{"compound": "amorphous In-Zn oxide (In:Zn = 1:3)", "system": "O atom (of a hydroxyl; neighbours Zn at 1.98 Å (which has 4 O), In at 2.17 Å (5 O), Zn at 2.33 Å (5 O); H at 0.996 Å; 1.0 Å from the defect) at interstitial H (charge +1; as a hydroxyl; nearest metals Zn at 2.5 Å, In at 2.6 Å, Zn at 2.6 Å, Zn at 2.6 Å and Zn at 2.6 Å), 1 eV broadening, energy scale calibrated to ZnO's measured peak", "method": "LAK with a full core hole on r²SCAN geometries", "remark": "not checked against measurements; a learned potential made the glass", "oxygen K-edge photoabsorption cross section at peak 1 of 2 [Mb]": 1.14, "O K-edge XAS peak cross-section (peak 2 of 2) [Mb]": 1.68}
{"compound": "HF-mediated hydrolysis of the Si–Cl bond on halogen-etched silicon in aqueous media (cluster model: SiH(SiH3)2–Cl)", "system": "associative pathway, 3 additional explicit waters, etchant concentration 1 mol/L", "method": "ωB97M-V/C-PCM//B3LYP-D4", "remark": "this method missed its lab check", "ΔG of the reactant complex vs. separated reactants (25 °C) [kJ/mol]": 36.7, "G(adduct intermediate) − G(separated reactants) at 25 °C [kJ/mol]": 33.2, "free energy of the second transition state (Si–Cl bond breaking and 3 hydrogen transfers) with respect to the isolated reactants at 25 °C [kJ/mol]": 40.2, "product-complex free energy at 25 °C, referenced to the free reactants [kJ/mol]": 28.3}
{"compound": "SiCl(CH3)3 + Si2H6 → CH3Si(CH3)2SiH3 + SiH3Cl (silylation, gas phase)", "method": "ωB97X-D3(BJ)", "reaction entropy ΔS_r (298 K, 1 bar) [J/(mol K)]": 6.2, "change in zero-point energy on reaction [kJ/mol]": 1.1}
{"compound": "amorphous Ga-Zn-O with Ga:Zn = 1:1", "system": "O atom (bonded to 3 Ga; to 3 Ga and 1 Zn without the defect; 3.89 Å from the defect) at an O vacancy (charge +2; the missing O was bonded to 1 Ga and 3 Zn; nearest metals Ga at 2.1 Å, Zn at 2.2 Å, Zn at 2.2 Å, Zn at 2.2 Å and Ga at 3.0 Å)", "method": "r2SCAN", "remark": "such values missed their lab check; a learned potential made the glass; includes a lasting rearrangement of the glass", "¹⁷O quadrupolar coupling constant C_Q [MHz]": 4.30, "quadrupolar asymmetry": 0.23}
{"compound": "O vacancy with 2 added F atoms near the amorphous Al2O3/amorphous SiO2 interface", "system": "a-Al2O3 side of interface 1, d = 0.6 Å", "method": "HISS", "remark": "one site in one model; shallow levels aren't counted", "equilibrium charge state over the entire bandgap of amorphous Al2O3 [e]": 0.00}
{"compound": "amorphous In-Zn-O with In:Zn = 1:5", "system": "metal atom (of those within 4 Å) whose 1s level changes most at an O vacancy (charge +2)", "method": "LAK ΔSCF on r²SCAN geometries", "remark": "not checked against measurements; a learned potential made the glass; some sites include a lasting rearrangement of the glass", "site-to-site variation (1σ) in the Zn 2p core-level shift across the 7 sites where the atom in question is Zn [eV]": 0.38}
{"compound": "amorphous HfO2 with 6.7 OH/nm²", "system": "reaction O-H* + Hf(MeCp)2Me2 → O-Hf(MeCp)2Me* + CH4 (Hf(MeCp)2Me2 = dimethylbis(methylcyclopentadienyl)hafnium), slab cell with a surface area of 1.19 nm²", "method": "optB88-vdW//r²SCAN+rVV10", "remark": "not checked against measurements; one patch of a glass that a learned potential made", "ΔE_rxn (separated reactants → adsorbed products) [eV]": -2.84, "reaction energy between isolated reactants and isolated products [eV]": -2.51, "overall reaction energy, separated reactants to separated products (annealed surface) [eV]": -2.68, "energy of desorption of the volatile product [eV]": 0.33}
{"compound": "Si(100)-(2×1), with one H on each dimer atom", "system": "reaction Ru(cymene)(chd) → Ru(cymene)* + chd (Ru(cymene)(chd) = (1,3-cyclohexadiene)(p-cymene)ruthenium), 1.18 nm² cell, gas at 10 Pa", "method": "transition-state theory on HSE06-D3(BJ)//r²SCAN+rVV10", "remark": "r2SCAN+rVV10 missed its lab check on sticking probabilities; a lower path may exist; crowded by its periodic images; the adsorbed product is no minimum", "log10 of the net rate per site in s⁻¹ at 150 °C, for this reaction in the absence of competing ones": -10.4, "log10 of the net rate per site in s⁻¹ at 250 °C, for this reaction in the absence of competing ones": -8.7, "log10 of the net rate per site in s⁻¹ at 350 °C, for this reaction in the absence of competing ones": -7.5, "log10 of the net rate per site in s⁻¹ at 450 °C, for this reaction in the absence of competing ones": -6.6}
{"compound": "(101) surface of α-cristobalite SiO2 with a single-silanol density of 4.9 nm⁻²", "system": "N atom (in C8H19N2OW; bonded to C and W; one of 2 alike) of the adsorbed product of the step O-W(NtBu)2(NMe2)* + H2O → O-W(NtBu)2(OH)* + HNMe2 (earlier: W(NtBu)2(NMe2)2 binds at O-H and loses NMe2 as HNMe2), surface coverage 0.61 nm⁻²", "method": "r²SCAN on r²SCAN+rVV10 geometries", "remark": "the product may have lower forms", "ground-state Bader charge of N [e]": -1.20, "final-state Bader charge of N, including the core-hole charge [e]": -1.09, "screening electrons gained by the adsorbate with the core hole (Bader count, which overstates charge transfer)": 0.16}
{"compound": "amorphous Ga-Zn-O with Ga:Zn = 5:1", "system": "O atom (bonded to 2 Ga and 1 Zn at 1.85 to 1.99 Å), pristine structure from quench run 1", "method": "HSE06 on r²SCAN geometries", "remark": "such values missed their lab check; a learned potential made the glass", "¹⁷O quadrupolar coupling constant C_Q [MHz]": 3.24}
{"compound": "gas-phase dissociative ionization e⁻ + InMeF(dmp) → InMeF⁺ + dmp + 2 e⁻", "system": "dmp: 3-dimethylaminopropyl", "method": "ωB97M-V//ωB97X-D3(BJ)", "remark": "not checked against measurements", "thermochemical reaction threshold ΔE(0 K) [eV]": 10.54}
{"compound": "a-InGaZnO (In:Ga:Zn = 1:1:2)", "system": "Zn atom (bonded to 4 O; 3.39 Å from the defect) at an O vacancy holding one H (charge +1; as H on metal; the missing O was bonded to 1 In, 1 Ga and 2 Zn; nearest metals Zn at 2.0 Å, Zn at 2.0 Å, In at 2.2 Å, Ga at 2.5 Å and Zn at 3.4 Å)", "method": "HSE06 on r²SCAN geometries", "remark": "such values missed their lab check; a learned potential made the glass", "⁶⁷Zn quadrupole coupling constant (C_Q) [MHz]": -25.5}
{"compound": "amorphous Ga-Zn oxide (Ga:Zn = 1:2)", "system": "H atom (neighbours Ga at 1.54 Å (which has 3 O); nearest O at 2.71 and 2.90 Å) at an O vacancy holding one H (charge +1; as H on metal; the missing O was bonded to 2 Ga and 2 Zn; nearest metals Ga at 1.7 Å, Zn at 2.5 Å, Zn at 2.7 Å, Zn at 3.4 Å and Ga at 3.6 Å)", "method": "LAK on r²SCAN geometries", "remark": "such values missed their lab check, which had only other elements; a learned potential made the glass; includes a lasting rearrangement of the glass", "C_Q(²H) [MHz]": 0.087, "quadrupolar asymmetry": 0.05}
{"compound": "*AlH2Cl → *AlHCl + *H over Mo(110)", "method": "harmonic transition-state theory on optB88-vdW//rev-vdW-DF2", "remark": "the same calculation in rev-vdW-DF2 missed its lab check on barriers", "base-10 logarithm of the forward reaction rate constant in s⁻¹ at 200 °C": 12.5, "base-10 logarithm of the forward reaction rate constant in s⁻¹ at 300 °C": 12.6, "base-10 logarithm of the forward reaction rate constant in s⁻¹ at 400 °C": 12.6, "log₁₀(k_−1/s⁻¹), reverse step, per site with θ = 1 for each reacting adsorbate, T = 300 °C": 10.2, "base-10 logarithm of the reactive sticking coefficient at 300 °C": 0.0}
{"compound": "gas-phase ion-pair formation e⁻ + SiMeF3 → SiMeF2⁺ + F⁻ + e⁻", "method": "PBE0-D3(BJ)//ωB97X-D3(BJ)", "remark": "not checked against measurements", "thermochemical reaction threshold ΔE(0 K) [eV]": 11.31}
{"compound": "electron-induced dipolar dissociation (DD) of an isolated AgH molecule into Ag⁺ and H⁻", "method": "r²SCAN-D4//ωB97X-D3(BJ)", "remark": "not checked against measurements", "thermochemical reaction threshold ΔE(0 K) [eV]": 9.45}